{"compound": "reduced-density amorphous InGaZnO4 (ρ = 4.75 g cm⁻³)", "system": "O atom (bonded to 2 In, 1 Ga and 1 Zn; 3.50 Å from the defect) at an O vacancy holding one H (charge +1; as H on metal; the missing O was bonded to 2 In and 1 Ga; nearest metals Ga at 1.8 Å, In at 2.3 Å, In at 2.4 Å, Ga at 3.3 Å and Zn at 3.4 Å)", "method": "HSE06 on r2SCAN geometries", "remark": "such values missed their lab check; a learned potential made the glass; the sign means little, as η is near 1", "NQCC C_Q for ¹⁷O [MHz]": 3.84}
{"compound": "amorphous indium-gallium oxide (1:1 In:Ga)", "system": "O atom (bonded to 1 In and 2 Ga; 3.95 Å from the defect) at interstitial H (charge +1; as a hydroxyl; nearest metals Ga at 2.4 Å, In at 2.7 Å, In at 2.8 Å, Ga at 3.1 Å and Ga at 3.3 Å)", "method": "LAK on r2SCAN geometries", "remark": "such values missed their lab check; a learned potential made the glass", "NQCC C_Q for ¹⁷O [MHz]": 3.70}
{"compound": "amorphous oxide with a metal composition of In:Ga:Zn = 1:2:1", "system": "O atom (bonded to 2 In, 1 Ga and 1 Zn; 2.84 Å from the defect) at an O vacancy holding one H (charge +1; as H on metal; the missing O was bonded to 3 Ga; nearest metals Ga at 1.7 Å, Ga at 2.7 Å, Zn at 3.2 Å, Ga at 3.3 Å and Zn at 3.5 Å)", "method": "LAK on r2SCAN geometries", "remark": "such values missed their lab check; a learned potential made the glass; the sign means little, as η is near 1", "NQCC C_Q for ¹⁷O [MHz]": 2.34}
{"compound": "amorphous In-Ga-Zn oxide (In:Ga:Zn = 3:1:1)", "system": "O atom (bonded to 1 In, 1 Ga and 1 Zn; 2.21 Å from the defect) at interstitial H (charge +1; as a hydroxyl; nearest metals Ga at 2.4 Å, Zn at 2.7 Å, Zn at 2.8 Å, Zn at 2.9 Å and Ga at 3.0 Å)", "method": "HSE06 on r2SCAN geometries", "remark": "such values missed their lab check; a learned potential made the glass", "NQCC C_Q for ¹⁷O [MHz]": 4.34}
{"compound": "amorphous oxide with a metal composition of In:Ga:Zn = 1:1:4", "system": "O atom (bonded to 1 In, 1 Ga and 2 Zn at 1.84 to 2.24 Å), pristine, quenched model 1", "method": "LAK on r2SCAN geometries", "remark": "such values missed their lab check; a learned potential made the glass", "NQCC C_Q for ¹⁷O [MHz]": -1.72}
{"compound": "amorphous indium-zinc oxide (1:2 In:Zn)", "system": "O atom (bonded to 1 In and 3 Zn; 3.82 Å from the defect) at interstitial H (charge +1; as a hydroxyl; nearest metals Zn at 2.5 Å, Zn at 2.6 Å, In at 2.6 Å, In at 2.6 Å and Zn at 2.8 Å)", "method": "LAK on r2SCAN geometries", "remark": "such values missed their lab check; a learned potential made the glass", "NQCC C_Q for ¹⁷O [MHz]": 1.88}
{"compound": "amorphous indium-gallium oxide (2:1 In:Ga)", "system": "O atom (bonded to 4 In at 2.06 to 2.34 Å), pristine, quenched model 1", "method": "LAK on r2SCAN geometries", "remark": "such values missed their lab check; a learned potential made the glass", "NQCC C_Q for ¹⁷O [MHz]": -1.85}
{"compound": "amorphous gallium-zinc oxide (1:1 Ga:Zn)", "system": "O atom (bonded to 1 Ga and 3 Zn at 1.94 to 2.05 Å), pristine, quenched model 1", "method": "HSE06 on r2SCAN geometries", "remark": "such values missed their lab check; a learned potential made the glass; the sign means little, as η is near 1", "NQCC C_Q for ¹⁷O [MHz]": -1.95}
{"compound": "amorphous Ga2O3", "system": "O atom (bonded to 3 Ga; 2.68 Å from the defect) at an O vacancy holding one H (charge -1; as H on metal; the missing O was bonded to 3 Ga; nearest metals Ga at 1.7 Å, Ga at 1.9 Å, Ga at 2.2 Å, Ga at 2.7 Å and Ga at 3.2 Å)", "method": "LAK on r2SCAN geometries", "remark": "such values missed their lab check; a learned potential made the glass; metals trap two of the electrons, and in HSE06 such forms are almost never as stable as charge +1", "NQCC C_Q for ¹⁷O [MHz]": 5.52}
{"compound": "amorphous oxide with a metal composition of In:Ga:Zn = 4:2:3", "system": "O atom (bonded to 3 In and 1 Zn; 3.67 Å from the defect) at interstitial H (charge +1; as a hydroxyl; nearest metals Ga at 2.4 Å, In at 2.7 Å, Ga at 2.8 Å, In at 2.8 Å and In at 2.8 Å)", "method": "HSE06 on r2SCAN geometries", "remark": "such values missed their lab check; a learned potential made the glass", "NQCC C_Q for ¹⁷O [MHz]": -2.32}
{"compound": "amorphous In-Ga oxide (In:Ga = 1:5)", "system": "O atom (bonded to 2 In and 2 Ga; 3.34 Å from the defect) at interstitial H (charge -1; as a hydroxyl; nearest metals Ga at 2.5 Å, In at 2.5 Å, Ga at 2.5 Å, Ga at 2.8 Å and In at 2.9 Å)", "method": "r²SCAN", "remark": "such values missed their lab check; a learned potential made the glass; metals trap two of the electrons, and in HSE06 such forms are almost never as stable as charge +1", "NQCC C_Q for ¹⁷O [MHz]": -4.39, "EFG asymmetry parameter η": 0.09}
{"compound": "amorphous oxide with a metal composition of In:Ga:Zn = 1:1:2", "system": "O atom (bonded to 2 In, 1 Ga and 1 Zn; 3.69 Å from the defect) at an O vacancy holding two H (charge 0; as two H on metals; the missing O was bonded to 3 In and 1 Zn; nearest metals In at 2.1 Å, Zn at 2.3 Å, In at 2.5 Å, In at 2.6 Å and Zn at 3.4 Å)", "method": "LAK on r2SCAN geometries", "remark": "such values missed their lab check; a learned potential made the glass; includes a lasting rearrangement of the glass", "NQCC C_Q for ¹⁷O [MHz]": -2.54}
{"compound": "amorphous oxide with a metal composition of In:Ga:Zn = 3:1:2", "system": "O atom (bonded to 1 In and 2 Ga; 3.47 Å from the defect) at an O vacancy (charge +2; the missing O was bonded to 2 In and 1 Zn; nearest metals Zn at 2.0 Å, In at 2.3 Å, In at 2.6 Å, Ga at 3.2 Å and Zn at 3.3 Å)", "method": "LAK on r2SCAN geometries", "remark": "such values missed their lab check; a learned potential made the glass", "NQCC C_Q for ¹⁷O [MHz]": 5.79}
{"compound": "amorphous oxide with a metal composition of In:Ga:Zn = 1:3:6", "system": "O atom (bonded to 1 Ga and 3 Zn; 3.28 Å from the defect) at an O vacancy holding two H (charge +2; as one H on metal and a hydroxyl; the missing O was bonded to 1 In, 1 Ga and 2 Zn; nearest metals Ga at 1.9 Å, Zn at 2.0 Å, Zn at 2.2 Å, In at 3.1 Å and Ga at 3.5 Å)", "method": "LAK on r2SCAN geometries", "remark": "such values missed their lab check; a learned potential made the glass", "NQCC C_Q for ¹⁷O [MHz]": 3.69}
{"compound": "amorphous oxide with a metal composition of In:Ga:Zn = 2:2:1", "system": "O atom (bonded to 2 In and 2 Ga at 1.90 to 2.28 Å), pristine, quenched model 6", "method": "HSE06 on r2SCAN geometries", "remark": "such values missed their lab check; a learned potential made the glass", "NQCC C_Q for ¹⁷O [MHz]": 2.73}
{"compound": "amorphous oxide with a metal composition of In:Ga:Zn = 2:3:1", "system": "O atom (bonded to 2 Ga and 1 Zn; 2.40 Å from the defect) at an O vacancy holding one H (charge -1; as H on metal; the missing O was bonded to 1 In and 2 Ga; nearest metals Ga at 2.0 Å, In at 2.1 Å, Ga at 2.2 Å, Ga at 2.6 Å and Ga at 3.4 Å)", "method": "r²SCAN", "remark": "such values missed their lab check; a learned potential made the glass; it may ionize in a larger cell; metals trap two of the electrons, and in HSE06 such forms are almost never as stable as charge +1", "NQCC C_Q for ¹⁷O [MHz]": 5.02, "EFG asymmetry parameter η": 0.80}
{"compound": "amorphous oxide with a metal composition of In:Ga:Zn = 1:3:2", "system": "O atom (bonded to 1 In and 2 Ga; 2.45 Å from the defect) at an O vacancy (charge +2; the missing O was bonded to 2 In and 1 Ga; nearest metals Ga at 2.0 Å, Ga at 2.4 Å, In at 2.4 Å, In at 3.0 Å and Ga at 3.0 Å)", "method": "HSE06 on r2SCAN geometries", "remark": "such values missed their lab check; a learned potential made the glass; includes a lasting rearrangement of the glass", "NQCC C_Q for ¹⁷O [MHz]": 5.71}
{"compound": "amorphous In-Ga-Zn oxide (In:Ga:Zn = 4:1:1)", "system": "O atom (bonded to 3 In; 2.58 Å from the defect) at interstitial H (charge +1; as a hydroxyl; nearest metals In at 2.6 Å, In at 2.6 Å, In at 2.7 Å, In at 3.2 Å and In at 3.5 Å)", "method": "LAK on r2SCAN geometries", "remark": "such values missed their lab check; a learned potential made the glass; the structure isn't a minimum in HSE06", "NQCC C_Q for ¹⁷O [MHz]": 4.02}
{"compound": "amorphous oxide with a metal composition of In:Ga:Zn = 5:1:3", "system": "O atom (bonded to 1 In and 3 Zn; 3.10 Å from the defect) at an O vacancy holding two H (charge +2; as one H on metal and a hydroxyl; the missing O was bonded to 3 In and 1 Ga; nearest metals Ga at 1.8 Å, In at 2.3 Å, In at 2.3 Å, In at 2.3 Å and In at 3.5 Å)", "method": "LAK on r2SCAN geometries", "remark": "such values missed their lab check; a learned potential made the glass", "NQCC C_Q for ¹⁷O [MHz]": 2.95}
{"compound": "amorphous form of In2O3", "system": "O atom (of a hydroxyl; neighbours In at 2.10 Å (which has 4 O), In at 2.13 Å (5 O); H at 0.983 Å; 0.98 Å from the defect) at interstitial H (charge +1; as a hydroxyl; nearest metals In at 2.7 Å, In at 2.8 Å, In at 3.1 Å, In at 3.2 Å and In at 3.2 Å)", "method": "HSE06 on r2SCAN geometries", "remark": "such values missed their lab check; a learned potential made the glass; includes a lasting rearrangement of the glass; the sign means little, as η is near 1", "NQCC C_Q for ¹⁷O [MHz]": 6.74, "EFG asymmetry parameter η": 0.86}
{"compound": "amorphous indium-gallium oxide (3:1 In:Ga)", "system": "O atom (bonded to 3 In; 3.76 Å from the defect) at an O vacancy holding one H (charge +1; as H on metal; the missing O was bonded to 4 In; nearest metals In at 2.1 Å, In at 2.2 Å, In at 2.3 Å, In at 3.0 Å and Ga at 3.3 Å)", "method": "LAK on r2SCAN geometries", "remark": "such values missed their lab check; a learned potential made the glass", "NQCC C_Q for ¹⁷O [MHz]": 3.31}
{"compound": "amorphous oxide with a metal composition of In:Ga:Zn = 1:4:1", "system": "O atom (bonded to 2 Ga and 1 Zn; 3.29 Å from the defect) at interstitial H (charge -1; as a hydroxyl; nearest metals Ga at 2.4 Å, Zn at 2.6 Å, In at 2.8 Å, In at 2.9 Å and Ga at 3.2 Å)", "method": "HSE06 on r2SCAN geometries", "remark": "such values missed their lab check; a learned potential made the glass; metals trap two of the electrons, and in HSE06 such forms are almost never as stable as charge +1", "NQCC C_Q for ¹⁷O [MHz]": 4.87}
{"compound": "amorphous indium-zinc oxide (5:1 In:Zn)", "system": "O atom (bonded to 3 In and 1 Zn at 2.05 to 2.19 Å), pristine, quenched model 2", "method": "r²SCAN", "remark": "such values missed their lab check; a learned potential made the glass", "NQCC C_Q for ¹⁷O [MHz]": -1.62, "EFG asymmetry parameter η": 0.84}
{"compound": "amorphous In-Zn oxide (In:Zn = 1:5)", "system": "O atom (bonded to 1 In and 3 Zn; 2.80 Å from the defect) at an O vacancy holding two H (charge +2; as one H on metal and a hydroxyl; the missing O was bonded to 1 In and 3 Zn; nearest metals Zn at 1.9 Å, Zn at 2.2 Å, In at 2.3 Å, Zn at 2.8 Å and Zn at 3.1 Å)", "method": "LAK on r2SCAN geometries", "remark": "such values missed their lab check; a learned potential made the glass", "NQCC C_Q for ¹⁷O [MHz]": 3.09}
{"compound": "amorphous gallium-zinc oxide (1:5 Ga:Zn)", "system": "O atom (bonded to 1 Ga and 3 Zn; 3.52 Å from the defect) at interstitial H (charge +1; as a hydroxyl; nearest metals Zn at 2.6 Å, Zn at 2.7 Å, Zn at 2.8 Å, Zn at 3.0 Å and Zn at 3.0 Å)", "method": "HSE06 on r2SCAN geometries", "remark": "such values missed their lab check; a learned potential made the glass; includes a lasting rearrangement of the glass", "NQCC C_Q for ¹⁷O [MHz]": 2.08}
{"compound": "amorphous oxide with a metal composition of In:Ga:Zn = 2:1:1", "system": "O atom (bonded to 1 Ga and 3 Zn; 3.37 Å from the defect) at an O vacancy holding two H (charge +2; as one H on metal and a hydroxyl; the missing O was bonded to 1 In, 1 Ga and 2 Zn; nearest metals In at 1.8 Å, Zn at 2.0 Å, Zn at 2.2 Å, Ga at 2.4 Å and Zn at 3.6 Å)", "method": "r²SCAN", "remark": "such values missed their lab check; a learned potential made the glass", "NQCC C_Q for ¹⁷O [MHz]": -2.34, "EFG asymmetry parameter η": 0.37}